Simulation summary

compound, space group, theory, calculated band gap [eV]
orthorhombic AuCu2GeTe4, Aem2, HSE06 hybrid DFT, 0.00